Computed values

Calculations on Cr$_{2}$Pd$_{6}$Ni (Fmmm) with r²SCAN (remark: not the ground state) yield a magnetic moment per atom of 0.84 μB/atom.
Calculations on the (100) surface of Sr2NiO3Cl (P4/nmm) (5.7 Å film) with r2SCAN+rVV10 yield a magnetic moment per atom of 0.19 μB/atom.